With DFT (PBEsol), we obtain for L12 Pt3Ag (-0.8% uniaxial strain along [001]) a lowest optical phonon at the zone centre (negative if imaginary) of 122.8 cm⁻¹.